BiNbTe4 (P21/m) by DFT-PBE (remark: doubtful: it includes the strain energy of another functional's geometry) => ΔH<sub>f</sub> -0.17 eV/atom